{"compound": "ReAl6", "space_group": "Cmcm, orthorhombic", "system": "C_i-Va_Al, Al(8f) vacancy", "method": "DFT-PBEsol", "remark": "not checked against measurements", "formation energy relative to that of C's most stable site (extreme Al-rich limit, where a native defect costs no energy) [eV]": 1.99, "formation energy relative to that of C's most stable site (extreme Re-rich limit, where a native defect costs no energy) [eV]": 0.77, "formation energy relative to that of C's most stable site (chemical potentials midway between their two extremes) [eV]": 0.99}
{"compound": "lanthanum disilicide", "space_group": "I41/amd, tetragonal", "system": "C_i-Va_La", "method": "RPBE", "remark": "not checked against measurements", "formation energy relative to that of C's most stable site (extreme La-rich limit, where a native defect costs no energy) [eV]": 2.52, "formation energy relative to that of C's most stable site (extreme Si-rich limit, where a native defect costs no energy) [eV]": 0.00, "formation energy relative to that of C's most stable site (chemical potentials midway between their two extremes) [eV]": 1.01}